First-principles data

r2SCAN meta-GGA gives W diffusing by the vacancy mechanism in hexagonal Ta2AlC (space group P6_3/mmc) (occupying the Al lattice site, associated with a missing Al atom) a W magnetic moment at the saddle point of 0.0 Bohr magnetons, a relaxation volume ΔV_rel at the transition state of 1.6 Å³, a shortest W-Al interatomic distance at the saddle point of 2.58 Å and a shortest W-Ta interatomic distance at the saddle point of 2.64 Å. r²SCAN+rVV10 on rescaled PBEsol geometries gives the W impurity on the (100) surface of cubic Cu (space group Fm-3m) ((9 -1 1) vicinal slab, no reconstruction, steps ∥ [011], terraces 11.4 Å across, 1 W/7.6 Å of step, W-for-Cu substitution at the step edge) (remark: relaxed with another moment than this method's) a magnetic moment on the W atom of 1.8 Bohr magnetons. r2SCAN meta-GGA gives W substituting for Ru at the unstable stacking fault for [001] slip on the (110) plane of cubic RuAl (space group Pm-3m) (remark: this method probably overstates the magnetism) a magnetic moment of W at the site nearest the fault plane of 0.03 Bohr magnetons and a magnetic moment of W far from the fault of 0.00 Bohr magnetons.